ordered AlSb₀.₇₅As₀.₂₅ in P-43m was studied in GGA-PBEsol (remark: doubtful), where its ε(0) equals 13.